Computed values

formula	space group	functional	maximum phonon frequency [1/cm]	highest long-wavelength LO phonon frequency ωLO [1/cm]	average phonon frequency [1/cm]	θD (from mean phonon frequency) [K]	largest phonon band gap [1/cm]	phonon zero-point energy EZP [meV per atom]
aluminum chloride (AlCl3)	C2/m	r2SCAN+rVV10	496	496	233	446	12	43.2
LiHoSe2	R-3m	DFT-r2SCAN	318	317	139	268	0	25.9